First-principles data

compound; space group; system; functional; remark; N(E) within ~0.2 eV of EF [states/eV per atom]
Hf2Ti4In2C(101) surface; I4/mmm; 9.8 Å film; vdW-DF3-opt2; -; 1.306
L12 YbTl3(111) surface; -; 5.4 Å film; r2SCAN; doubtful: two programs disagree under PBEsol; 0.458